Computed values

- orthorhombic Rb₂Hg₄ScAlTe₈ (P222): vdW-DF2 heat of formation -0.52 eV/atom
- tetragonal Mg₄SnSb(101) slab (P4/mmm), film 11.8 angstroms in thickness: GGA-PBEsol (remark: doubtful) DOS near EF (about ±0.2 eV) 0.505 states/eV per atom
- rhombohedral InGa₄As₃Sb₂(112̄0) slab (R3m), film 8.4 angstroms in thickness: r²SCAN average nearest-neighbor distance 2.518 Å, geometric slab thickness excluding atomic radii 7.172 Å, min. internuclear distance 2.423 Å
- KNaTl2O2 (Cm), (010) surface, 7.1 Å film: DFT-LDA calculated minimum direct band gap 1.521 eV
- tetragonal FeZn₂ (I4/mmm): rMS-RPBEl DOS near EF (about ±0.2 eV) 0.369 states/eV per atom, mean magnitude of the group velocity on the Fermi surface 6.136 10⁵ m/s, spin polarization near the Fermi level -18.06 %, largest on-site spin moment 2.581 μB
- orthorhombic TiCuB(001) slab (Cmcm), film 6.0 angstroms in thickness: PET-OMAD-S (machine-learned potential) surface energy σ 2.92 J m-2
- PtTe2 (P-3m1), S substituting for Te, 1 in 18: PBEsol+SOC DOS near EF (about ±0.4 eV) 0.413 states/eV per atom
- monoclinic Ag₄Al₅ (C2/m), substitutional Pd impurity at the Ag site (next to 5 Ag and 7 Al), 1/12 substitution: r²SCAN DOS near EF (about ±0.4 eV) 0.282 states/eV per atom
- RuB2 (Pmmn), Mg substituting for Ru, 1 in 8: HSE DOS near EF (about ±0.4 eV) 0.156 states/eV per atom
- orthorhombic MoPd₂Ge₃(010) slab (Pmc2₁), film 9.3 angstroms in thickness: HSE12s (remark: doubtful: it includes the strain energy of another functional's geometry) surface energy σ 2.37 J m-2
- orthorhombic Ti₅Re₂Mo (Pmm2): HSEsol DOS near EF (about ±0.4 eV) 0.808 states/eV per atom, mixing energy relative to Ti₅Mo₃ and Ti₅Re₃ in the Pmm2 structure -22.23 meV/atom
- trigonal In₅AlAs₅Sb (P3m1), neutral vacant As site (site 1 of 5), 36 atoms per supercell, pure elements as reference: GGA-PBEsol (remark: doubtful) E_form 2.06 eV